| Compound | System | Theory | Remark | Result |
|---|---|---|---|---|
| O vacancy with added SH near the a-SiO2/a-InGaZnO4 interface | 1.3 Å into the a-InGaZnO4 from interface 1 | r²SCAN | one site in one model; shallow levels aren't counted; the passivant doesn't stay bonded at the defect; includes a wider rearrangement of the stack | stable charge with the Fermi level at the VBM of amorphous InGaZnO4 5 e; stable charge with the Fermi level at the CBM of amorphous InGaZnO4 1 e |
| nitrogen substituting for oxygen near the interface of amorphous Al2O3 on amorphous InGaZnO4 | 6.5 Å into the a-InGaZnO4 from interface 1 | HISS | one site in one model; shallow levels aren't counted; includes a wider rearrangement of the stack; a more oxidized form may be more stable; its depth differs with its charge | stable charge with the Fermi level at the VBM of amorphous InGaZnO4 5 e |
| interstitial-type O defect near the boundary of non-crystalline HfO2 on non-crystalline InGaZnO4 | interface 1, 3.8 Å deep in a-HfO2, charge +2 bonded to 3 Hf, charge -2 bonded to 1 Ga + 2 Hf + 1 In | TASK | one site in one model; shallow levels aren't counted; a charge that is stable in HSE06 wasn't tried in r2SCAN; the defect moves or rebonds away from this site; its depth differs with its charge | stable charge with the Fermi level at the VBM of amorphous InGaZnO4 2 e; stable charge with the Fermi level at the CBM of amorphous InGaZnO4 -2 e |